Computed values

crystal  space group  system  theory  result
tetragonal CrNi<sub>4</sub>(0 0 1) surface  I4/m  6.9 Å film  DFT-LDA  average DOS within approximately ±0.2 eV of the Fermi level 1.749 states/eV per atom; spin polarization near the Fermi level 8.50 %; maximum local spin moment 2.850 μ_B
ZrS2I2  P-1  sheet, 3 layers  HSE06+D3  cleaving energy 0.16 J/m²